Simulation summary

| Formula | Symmetry | System | Theory | Remark | Surface energy [J/m2] |
|---|---|---|---|---|---|
| Hg3Se2Te(010) | No. 9 | film 6.7 angstroms in thickness | DFT-LDA | doubtful: it includes the strain energy of another functional's geometry | 0.3 |
| LiMgInO3(010) | No. 44 | film 4.3 angstroms in thickness | DFT (PBEsol) | - | 0.9 |
| Ti5NbAl6(001) | No. 71 | film 11.9 angstroms in thickness | r2SCAN+SOC | doubtful: it includes the strain energy of another functional's geometry | 1.8 |
| LaGaSe2(010) | No. 26 | film 11.6 angstroms in thickness | DFT (r2SCAN) | - | 0.8 |
| Mn2Ag2AsS6(110) | No. 12 | film 10.1 angstroms in thickness | DFT (PBEsol) | not the ground state | 0.4 |
| NiVO4(110) | No. 15 | film 9.0 angstroms in thickness | DFT (PBEsol) | doubtful | 0.8 |
| RhSbS(001) | No. 198 | film 12.0 angstroms in thickness | DFT (PBEsol) | - | 1.2 |
| Sc2Te3(010) | No. 12 | film 18.2 angstroms in thickness | HSEsol | doubtful: it includes the strain energy of another functional's geometry | 0.4 |
| AgCu5 | P4/mmm | (110) surface, 3.7 Å film | DFT-LDA | doubtful: it includes the strain energy of another functional's geometry | 2.1 |
| TaCoCuAl(110) | No. 99 | film 9.9 angstroms in thickness | DFT (PBEsol) | - | 2.1 |
| TaCrGaC(11-20) | No. 164 | film 7.5 angstroms in thickness | r2SCAN+rVV10 | doubtful: it includes the strain energy of another functional's geometry | 2.5 |
| HfTiMoNi(110) | No. 99 | film 4.5 angstroms in thickness | vdW-DF-C09 | - | 2.5 |
| MgHgS2(100) | No. 33 | film 7.1 angstroms in thickness | DFT (PBEsol) | - | 0.4 |
| Ta4CoAl | P4/mcc | (101) surface, 7.8 Å film | DFT (r2SCAN) | - | 2.8 |
| PtSbAs(001) | No. 198 | film 6.2 angstroms in thickness | PET-MAD-S 1.6 (machine-learned potential) | - | 1.0 |
| Ti2Ni2Al | P4/mbm | (100) surface, 10.1 Å film | SevenNet-l3i5 (machine-learned potential) | - | 1.8 |
| rock-salt SnAs | Fm-3m | (110) surface, 16.2 Å film | r2SCAN+rVV10 | doubtful: it includes the strain energy of another functional's geometry | 0.7 |
| EuCl2 | Pnma | (010) surface, 4.4 Å film | DFT (r2SCAN) | - | 0.1 |
| In6Ga2Bi(100) | No. 12 | film 9.6 angstroms in thickness | HISS+SOC | doubtful: it includes the strain energy of another functional's geometry | 0.4 |
| In2Se | P-3m1 | (10-11) surface, 8.9 Å film | rMS-RPBEl | doubtful: it includes the strain energy of another functional's geometry | 0.2 |
| TiMn2Ga5 | I4/mmm | (100) surface, 3.8 Å film | MACE-MPA-0 (machine-learned potential) | - | 1.3 |
| Sc6PtCu5(010) | No. 65 | film 6.8 angstroms in thickness | r2SCAN+SOC | doubtful: it includes the strain energy of another functional's geometry | 1.5 |
| LaTaSi3 | P63/mmc | (11-20) surface, 6.2 Å film | DFT (PBEsol) | - | 1.8 |
| MgSc3Au2(101) | No. 123 | film 13.0 angstroms in thickness | r2SCAN+SOC | - | 1.4 |